Simulation summary

Within DFT-PBEsol, the (11-20) surface of TiTaCN (space group R3m) (9.2 Å film) is found to have a work function of 3.68 eV.
Within DFT-PBE, the (010) surface of WMo (space group Cmmm) (9.0 Å film) is found to have a work function of 4.75 eV.
In the lab, ZrN (Fm-3m) shows a work function of 3.9 eV. the (001) rock-salt ZrN surface (d_slab = 6.8 Å) was studied in DFT-PBEsol (remark: doubtful), where its work function equals 2.28 eV.
Within DFT-HSE06, the (001) monoclinic ordered RuGe₀.₅Si₀.₅ surface (space group P2₁) (d_slab = 4.8 Å) is found to have a work function of 4.80 eV.
Within DFT-r2SCAN, the (010) monoclinic Ti₅VC₆ surface (space group C2/m) (d_slab = 4.5 Å) is found to have a work function of 3.84 eV.
the (101) tetragonal Zr₂Ir surface (space group I4/mcm) (d_slab = 10.6 Å) was studied in DFT-PBEsol, where its work function equals 3.81 eV.
Within DFT-PBE, a free-standing 2D crystal of SbVTe₄ is found to have a work function of 4.94 eV.
The (100) surface of ZrGeSb (space group P4/nmm) (7.6 Å film) was studied in DFT-PBEsol, where its work function equals 4.08 eV.
Within DFT-PBE, the (010) surface of ZrGe (space group Pnma) (5.9 Å film) is found to have a work function of 3.69 eV.
Within DFT (LDA), a sheet of InGaO2 (space group P3m1) (4 layers) (remark: doubtful) is found to have a work function of 4.74 eV.
Within WC, the (10-10) hexagonal MnBi surface (space group P6₃/mmc) (d_slab = 11.2 Å) is found to have a work function of 4.28 eV.
the (110) tetragonal MgHf₂N₃I surface (space group P4/mmm) (d_slab = 11.2 Å) was studied in DFT-PBEsol, where its work function equals 4.85 eV.
the (0001) rhombohedral ordered Sn₀.₅Ge₀.₅ surface (space group R-3m) (H-passivated thin film, t = 21.2 Å) was studied in PBE+D3, where its work function equals 4.44 eV.
the (100) tetragonal ZrGa₃ surface (space group I4/mmm) (d_slab = 5.9 Å) was studied in DFT (LDA), where its work function equals 4.04 eV.
The (100) surface of MnP (space group Pnma) (7.8 Å film) was studied in DFT-PBE (remark: doubtful), where its work function equals 4.81 eV.
When VO2 (P21/c) is measured, the work function is 4.81 eV. the (001) rutile VO₂ surface (d_slab = 5.6 Å) was studied in DFT-PBEsol, where its work function equals 4.85 eV.